First-principles data

Within harmonic transition-state theory on r²SCAN+rVV10//rev-vdW-DF2, surface reaction SiH3N(CH3)2* → N(CH3)2* + SiH3* over Si-terminated tetragonal WSi2(112) pre-covered by 18.5 W atoms per square nanometre (supercell area of 1.24 nm²) (remark: the same calculation in rev-vdW-DF2 missed its lab check on clean surfaces' barriers; a pose with a barely broken bond is lower; an adsorbed state may be short-lived; it may split as it lands; the barrier may be too high, as the path starts above the reactants' lowest state; the layer is metastable; may be too fast, as any rise to the separated fragments isn't counted; further bonds break past the saddle) is found to have a lg(k_fwd/s⁻¹) at 200 °C of 1.5, a lg(k_fwd/s⁻¹) at 300 °C of 3.5 and a lg(k_fwd/s⁻¹) at 400 °C of 4.9. Be on Ga's site next to F on O's site in β-Ga2O3 in C2/m (charge 0, at a 4-fold site of Ga and a 3-fold site of O, Cs symmetry, local vibrational mode: the 2nd highest of 2) was studied in DFT-r2SCAN (remark: may lie within the host's longitudinal optical band), where its kinetic energy distribution (KED) fraction for the Be atom in the defect equals 0.56, its fractional contribution to the kinetic energy of the mode from one oxygen atom located 1.61 Å from the defect beryllium equals 0.08, its fraction of the mode's kinetic energy on an O atom 1.57 Å from the defect's Be (larger fraction of 2 such atoms) equals 0.08 and its mode kinetic energy fraction on O at 1.57 Å from the defect Be atom (lower value of 2 such neighbors) equals 0.07. Within DFT-HSE06, a near-interface Ga vacancy, Al2SiO5 on (0001) GaN (3.5 Å into GaN from interface 1, Ga-face GaN (0001) / Al2SiO5, 4-fold N coordination) (remark: one site in one model; the defect moves or rebonds away from this site; includes a wider rearrangement of the stack; not converged with the cell's size; an unsure charge correction; this method missed its lab check) is found to have a (+4/+3) charge transition level above the VBM of GaN of 0.77 eV, a (+4/+3) charge transition level below the CBM of GaN of 2.44 eV, a trap energy E_T − E_V for the +4/+3 transition, with respect to the a-Al2SiO5 valence band of 1.55 eV and a CTL (+4/+3) depth below the a-Al2SiO5 CBM of 4.16 eV. Within PW6B95-D3(BJ)//ωB97X-D3(BJ), the pre-reaction complex for the gas-phase abstraction reaction Ta(CH3)3Cl2 + Br → Ta(CH2)(CH3)2Cl2 + HBr (2S+1 = 2) (remark: not checked against measurements) is found to have a ΔH_298 with respect to the isolated reactants of -11.7 kJ/mol. Within CCSD(T) with measured sublimation enthalpies, the reaction Ru(tmm)(CO)3(g) + 13/3 O2(g) → Ru(s) + 4 CO2(g) + 3 CO(g) + 7/3 H2(g) + 2/3 H2O(g) (tmm: trimethylenemethane) is found to have a Δ_rH(298 K) of -17.23 eV. wurtzite ZnO with Y on 4.17% of the cation sites and compensating vacancies on 2.08% of the cation sites (stress-free, one quasi-random Zn45Y2O48 cell) was studied in DFT (LDA) (remark: not checked against measurements), where its clamped static relative permittivity perpendicular to the c axis equals 9.91 and its static k value along c at fixed strain equals 10.64. The reaction O-SnBr3* + H2O → O-SnBr2(OH)* + HBr (co-reactant's ligand exchange; following O-H* + SnBr4 → O-SnBr3* + HBr; the grafted Sn is bonded to one O and one OH of the surface) on bixbyite In2O3(111) with a bridging hydroxyl coverage of 3.4 OH/nm² (1.78 nm² supercell) was studied in ωB97M-V//r²SCAN+rVV10 (remark: r2SCAN+rVV10 missed its lab check on barriers; a higher saddle may lie on the way; a lower path may exist; the barrier may be largely the molecule's release from another site), where its activation energy with respect to the adsorbed reactant equals 1.50 eV, its E_TS relative to separated reactants equals 0.44 eV, its reverse reaction barrier relative to the adsorbed product state equals 0.02 eV and its energetic span of the reaction path, desorption included (largest rise from any state to a later one) equals 1.77 eV. Interstitial Pt (Pt_i) diffusion in monoclinic zirconia in P2_1/c (path: the lowest for long-range travel along one line, charge +2) was studied in DFT-r2SCAN (remark: a rival form or path lies close; not checked against measurements), where its diffusion barrier at -1.5% volume change under isotropic (hydrostatic) strain equals 3.819 eV, its diffusion barrier at +1.5% volume change under isotropic (hydrostatic) strain equals 3.624 eV, its activation energy for migration under -2% biaxial strain in the (001) plane equals 3.670 eV, its activation energy for migration under +2% biaxial strain in the (001) plane equals 3.592 eV, its E_m under [100] uniaxial stress at -1% strain equals 3.608 eV and its E_m under [100] uniaxial stress at +1% strain equals 3.840 eV. Within DFT-r2SCAN, Ag on Al's site in GaAl7N8 in Cm (an ordered alloy, on the 2a site with 4 N neighbours at a mean 1.90 Å) is found to have a QTAIM charge of the Ag atom with the defect in the +1 charge state of 0.76 e, a QTAIM charge of the Ag atom with the defect in the 0 charge state of 0.68 e, a QTAIM charge of the Ag atom with the defect in the -1 charge state of 0.54 e and a QTAIM charge of the Ag atom with the defect in the -2 charge state of 0.32 e. Within DFT-r2SCAN, Nb_Al in α-alumina in R-3c (total magnetic moment 0 μB for q = +2 and 1 μB for q = +1) (remark: from an extrapolated curve; such barriers missed their lab check, and real ones can be far lower) is found to have a classical activation energy for electron capture at charge +2, from the CC diagram of 2.13 eV. Within PBE0-D3(BJ)//ωB97X-D3(BJ), the gas-phase abstraction Rh(EtCp)(CO)2 + Br → Rh(cyclo[C(CHCH3)CHCHCHCH])(CO)2 + HBr (remark: the same calculation in ωB97M-V missed its lab check on transition metals' reaction enthalpies) is found to have a heat of reaction ΔH at 298 K of -7.4 kJ/mol. an excess oxygen atom in a-TiB2 (averaged over structural models, ZPE neglected) was studied in PBEsol on rescaled r²SCAN geometries (remark: not checked against measurements; the glass itself settled at a saddle, which makes this unsure; an unconverged hop may be higher; a lower path may have been missed; for H in metallic glasses such barriers are mostly above the measured ones; a learned potential made the glass), where its activation energy for permeation per atom relative to triplet O2 gas equals -0.29 eV. An O atom (neighbours Zn at 1.90 Å (which has 3 O), Zn at 1.95 Å (4 O), Zn at 1.98 Å (4 O), Zn at 2.09 Å (4 O); 2.61 Å from the defect) at an O vacancy (charge +2; the missing O was bonded to 2 In and 2 Zn; nearest metals Zn at 2.1 Å, In at 2.2 Å, In at 2.6 Å, Zn at 2.8 Å and Zn at 3.1 Å) in amorphous In-Ga-Zn oxide (In:Ga:Zn = 5:1:6) (1 eV broadening, energy scale calibrated to ZnO's measured peak) was studied in r²SCAN with a full core hole (remark: such values missed their lab check; a learned potential made the glass), where its O K-edge XANES onset energy at σ = 0.25 Mb equals 532.15 eV, its O K-edge absorption centroid position in the 528–548 eV window equals 538.44 eV, its location of the 1st of 2 maxima in the O K-edge absorption cross-section equals 535.1 eV and its O K-edge absorption peak energy (2nd of 2 peaks) equals 539.0 eV. the clean Rh(111) surface after uptake of 24.1 H atoms/nm² (0.75 nm² supercell) was studied in rev-vdW-DF2//r²SCAN+rVV10 (remark: a rebuilt layer, which a real surface needn't reach; r2SCAN+rVV10 missed its lab check on level shifts; r2SCAN+rVV10's magnetism here may be an artefact), where its Φ equals 5.10 eV and its work function change upon surface modification equals -0.34 eV. Within LAK on r²SCAN geometries, Ge-doped MgZnO2 (Pmc2₁), 6.25% Ge_Zn, 1.3×10²¹ cm⁻³ (ordered alloy, neutral dopants (periodic supercell), pristine r2SCAN lattice, site symmetry C_s, spin-orbit coupling excluded) (remark: not checked against measurements; another form is close in energy, and other methods may prefer it) is found to have a calculated average energy of the lowest dopant band in the gap above the VB edge of 0.20 eV, a calculated bottom of the lowest dopant-induced band in the gap, with respect to the VBM of 0.10 eV, a calculated upper edge of the lowest in-gap impurity band above the VBM of 0.25 eV, a filling of the lowest impurity band in the gap of 100 %, a germanium share of the lowest impurity-derived band in the band gap of 7 % and a Ge-neighbor share of the lowest in-gap impurity band of 20 %. Within HISS, an O vacancy in the near-interface region of SiO2 on polar-face Al0.25Ga0.75N (5.9 Å into the amorphous SiO2 from interface 1, the metal face, (0001), of Al0.25Ga0.75N against SiO2, total charge 0, reaction: among the atoms of Si-Si + a free H atom, a step that forms Si-H) (remark: one path at one site in one model; a more direct path may be much lower; a doubtful saddle; no saddle lies above both ends; not checked against measurements) is found to have an energy of the transition state relative to the final state of 3.46 eV.